Simulation summary

formula & theory & remark & lg(kf/s⁻¹) at 200 °C, site-normalised, unit coverages & lg(kf/s⁻¹) at 300 °C, site-normalised, unit coverages & lg(kf/s⁻¹) at 400 °C, site-normalised, unit coverages & log10 of the backward rate constant in site⁻¹ s⁻¹ at 300 °C and unit coverages \\
\hline
surface reaction HCOOH* + O* ⟶ HCOO* + OH* on the Mo(321) slab & harmonic transition-state theory on r²SCAN+rVV10//rev-vdW-DF2 & the same calculation in rev-vdW-DF2 missed its lab check on barriers & 10.7 & 10.9 & 11.1 & 4.9 \\